Q: What does DFT-PBEsol give for Zr₂Ta₂CoIrSi₄ in C222 (remark: doubtful: the cell and its end members may not have kept one structure)?
A: The enthalpy of mixing ΔH_mix from the I4̄m2 end members ZrTaCoSi₂ and ZrTaIrSi₂ is -3.564 meV per atom.